WC run on Sc2Ru3Al (Cmmm) finished: electronic DOS in a window of about ±0.2 eV centered on the Fermi energy = 0.899 states/eV per atom
rev-vdW-DF2 run on CaAuMgSi₂ (I4̄m2) finished: electronic DOS in a window of about ±0.2 eV centered on the Fermi energy = 0.216 states/eV per atom, G_H = 46.18 GPa, modulus of elasticity (Hill average) = 115.2 GPa, single-crystal elastic constant C11 = 130.2 GPa, single-crystal elastic constant C12 = 40.86 GPa, single-crystal elastic constant C13 = 46.79 GPa
r2SCAN+SOC run on GaGeSb (P3̄m1) finished: electronic DOS in a window of about ±0.2 eV centered on the Fermi energy = 0.047 states/eV per atom
vdW-DF-cx run on Hf₂TiSe₆ (P3̄m1) finished: electronic DOS in a window of about ±0.2 eV centered on the Fermi energy = 0.171 states/eV per atom
r2SCAN meta-GGA run on GaSbAs₂ (R3̄m), on the lattice of GaAlAs2 finished: electronic DOS in a window of about ±0.2 eV centered on the Fermi energy = 0.272 states/eV per atom, average v_F = 13.89 10⁵ m/s, direction-averaged Drude plasma frequency = 9.069 eV, ω_p (basal plane) = 8.917 eV, bare c-axis plasma frequency ω_p,c = 9.367 eV, directionally averaged resistivity–mean free path product = 9.139 10⁻¹⁶ Ω m²
DFT-LDA run on InGa₃NSb₃ (P3m1) finished: electronic DOS in a window of about ±0.2 eV centered on the Fermi energy = 0.248 states/eV per atom
r2SCAN-L run on MoV₂S₆ (R3̄) finished: electronic DOS in a window of about ±0.2 eV centered on the Fermi energy = 0.647 states/eV per atom
rVV10 run on NbBrCl (P3m1) finished: electronic DOS in a window of about ±0.2 eV centered on the Fermi energy = 0.491 states/eV per atom, average v_F = 4.874 10⁵ m/s, G_H = 15.10 GPa, modulus of elasticity (Hill average) = 40.46 GPa, single-crystal elastic constant C11 = 110.9 GPa, single-crystal elastic constant C12 = 49.97 GPa
r2SCAN meta-GGA run on SrRh₂Ge₂ (I4/mmm) finished: electronic DOS in a window of about ±0.2 eV centered on the Fermi energy = 0.279 states/eV per atom, direction-averaged Drude plasma frequency = 4.077 eV, ω_p (basal plane) = 3.548 eV, bare c-axis plasma frequency ω_p,c = 4.970 eV, directionally averaged resistivity–mean free path product = 20.95 10⁻¹⁶ Ω m², ab-plane ρ × λ = 24.05 10⁻¹⁶ Ω m²
r2SCAN meta-GGA run on V₂Pt₃Zn (P4/mmm), +0.75% uniaxial strain along [001] finished: electronic DOS in a window of about ±0.2 eV centered on the Fermi energy = 0.567 states/eV per atom, energy difference ΔE with respect to the unstrained lattice = 0.647 meV/atom, uniaxial stress (+ tensile, − compressive) = 1.968 GPa
OFR2 run on In5Ni (P4/mmm), on the lattice of Mg5Ni finished: electronic DOS in a window of about ±0.2 eV centered on the Fermi energy = 0.393 states/eV per atom
HISS+SOC run on ordered Zr₀.₅Hf₀.₅N (Pmmn) finished: electronic DOS in a window of about ±0.2 eV centered on the Fermi energy = 0.247 states/eV per atom
r2SCAN meta-GGA run on PtNi₂Ga₃ (P4/mmm) finished: electronic DOS in a window of about ±0.2 eV centered on the Fermi energy = 0.415 states/eV per atom
DFT-LDA run on YNi₄Si (Cmmm) finished: electronic DOS in a window of about ±0.2 eV centered on the Fermi energy = 0.588 states/eV per atom
DFT (PBEsol) run on Ag2Sn (C2/c) finished: electronic DOS in a window of about ±0.2 eV centered on the Fermi energy = 0.294 states/eV per atom, direction-averaged Drude plasma frequency = 6.154 eV, directionally averaged resistivity–mean free path product = 12.98 10⁻¹⁶ Ω m²
DFT-LDA run on TiAuCl6 (P-1), on the lattice of ZrAuCl6 finished: electronic DOS in a window of about ±0.2 eV centered on the Fermi energy = 0.562 states/eV per atom, maximum spin magnetic moment on a single atom = 0.000 μB
HSE06 hybrid DFT run on La₂Sb (P4/nmm) finished: electronic DOS in a window of about ±0.2 eV centered on the Fermi energy = 0.817 states/eV per atom
WC run on Y₂Fe₄Si₃Ge (Amm2), +2.4% biaxial strain in the (001) plane, other dimensions held finished: electronic DOS in a window of about ±0.2 eV centered on the Fermi energy = 0.762 states/eV per atom
HSE12 run on Sb3AlN3P (P3m1), on the lattice of In3AlN3P finished: electronic DOS in a window of about ±0.2 eV centered on the Fermi energy = 0.233 states/eV per atom
BEEF-vdW run on MgHgS2 (I41/amd) finished: electronic DOS in a window of about ±0.2 eV centered on the Fermi energy = 0.161 states/eV per atom
r2SCAN meta-GGA run on Ta₄NiCo (I422), +1.5% uniaxial strain along [001], other dimensions held finished: electronic DOS in a window of about ±0.2 eV centered on the Fermi energy = 0.904 states/eV per atom
r2SCAN meta-GGA run on Mo₂CuNi (Pmm2) finished: electronic DOS in a window of about ±0.2 eV centered on the Fermi energy = 0.739 states/eV per atom, average v_F = 3.203 10⁵ m/s, direction-averaged Drude plasma frequency = 4.860 eV, directionally averaged resistivity–mean free path product = 9.935 10⁻¹⁶ Ω m²
HSEsol run on Ag (Fm-3m), -1.5% biaxial strain in the (111) plane finished: electronic DOS in a window of about ±0.2 eV centered on the Fermi energy = 0.229 states/eV per atom, average v_F = 16.31 10⁵ m/s
WC run on HfNb₂TaC₄ (P2/m) finished: electronic DOS in a window of about ±0.2 eV centered on the Fermi energy = 0.342 states/eV per atom
r2SCAN+SOC run on Zr₄PdAu (Cmmm) finished: electronic DOS in a window of about ±0.2 eV centered on the Fermi energy = 0.616 states/eV per atom
WC run on HfTiMoCo (P4mm) finished: electronic DOS in a window of about ±0.2 eV centered on the Fermi energy = 0.951 states/eV per atom, average v_F = 3.005 10⁵ m/s, spin polarisation near the Fermi level = -8.51 %, maximum spin magnetic moment on a single atom = 0.434 μB
r2SCAN meta-GGA run on CsCu₄S₃ (P4/mmm) (remark: doubtful: the average over energy may be far from the value at the Fermi level itself, and can even change the other way) finished: electronic DOS in a window of about ±0.2 eV centered on the Fermi energy = 0.510 states/eV per atom
HSE06 hybrid DFT run on TiZrSn₂P₂ (P4mm) finished: electronic DOS in a window of about ±0.2 eV centered on the Fermi energy = 0.381 states/eV per atom
r2SCAN meta-GGA run on SnV₃CGe₃ (P3m1), on the lattice of SnSi3CGe3 finished: electronic DOS in a window of about ±0.2 eV centered on the Fermi energy = 0.635 states/eV per atom, spin polarisation near the Fermi level = 92.16 %, maximum spin magnetic moment on a single atom = 1.373 μB
WC run on Ir₂PdGe₃ (P4/mmm) finished: electronic DOS in a window of about ±0.2 eV centered on the Fermi energy = 0.740 states/eV per atom
HSEsol run on CuRh2Pt (I-4m2) finished: electronic DOS in a window of about ±0.2 eV centered on the Fermi energy = 0.526 states/eV per atom, average v_F = 4.730 10⁵ m/s
r2SCAN-L run on Ta₂Ti₂GeSi (P4mm), on the lattice of Ta2V2GeSi finished: electronic DOS in a window of about ±0.2 eV centered on the Fermi energy = 0.556 states/eV per atom